Simulation summary

At the DD-r²SCANH with spin-orbit coupling level, Cu2MgSiTe4 in I-42m, #121 shows a calculated band-gap energy of 1.55 eV.